DFT results

* MgSrPF (R-3m): DFT-r2SCAN volume 20.7 Å^3/atom
* MoNi2O6 (P1): r2SCAN+U net magnetisation per magnetic atom with non-collinear spins allowed 1.00 μB
* Ni3Ba3As4 (C2/m): DFT-r2SCAN E_f -0.89 eV per atom
* NiHf2GeTe5 (R3m): r2SCAN+rVV10 volume 27.9 Å^3/atom
* Re2RuO6 (P321): r2SCAN+DMFT at 600 K, paramagnetic largest equal-time local moment along one axis in DMFT 1.31 μB, largest long-lived local moment of the paramagnet along a single axis from dynamical mean-field theory 0.10 μB, energy gap from paramagnetic DMFT 0.0 eV
* Ge3S5 (P2_1): r2SCAN+rVV10 E_f -0.30 eV per atom
* AlGeO3 (P-31m): DFT-r2SCAN volume 11.7 Å^3/atom
* PtLa (Cmcm): DFT-r2SCAN volumetric mass density 10.96 g/cm^3, energy relative to competing phases -78 meV atom⁻¹, cohesive energy 6.08 eV per atom, Fermi-level density of states 0.74 per eV per atom
* CrTi2Ge (F-43m): DFT-r2SCAN total magnetic moment per atom 0.00 Bohr magnetons per atom
* Ir2CoS5 (P-1): r2SCAN+rVV10 volumetric mass density 8.35 g/cm^3, energy relative to competing phases 92 meV atom⁻¹, cohesive energy 4.89 eV per atom, Fermi-level density of states 0.25 per eV per atom
* MoCrO3 (R-3): r2SCAN+U volumetric mass density 6.02 g/cm^3, energy relative to competing phases 2 meV atom⁻¹
* Ni4MoP (C2/m): DFT-r2SCAN total magnetic moment per atom 0.00 Bohr magnetons per atom
* Hf4S5 (Cm): r2SCAN+rVV10 volumetric mass density 8.78 g/cm^3, energy relative to competing phases 68 meV atom⁻¹, cohesive energy 6.38 eV per atom, Fermi-level density of states 0.22 per eV per atom
* Ti2SnO6 (C2/c): r2SCAN+rVV10 volume 11.0 Å^3/atom
* NbCoB (Cmcm): DFT-r2SCAN volume 11.2 Å^3/atom
* α-NiS (P63/mmc), double counting: fixed, kelvin: 600: PBEsol+DMFT at 600 K with a fixed double counting minimum of the magnetic-ion character at the VBM and at the CBM (DMFT, 0 if gapless or if the gap is set by a wide band) 0.00 %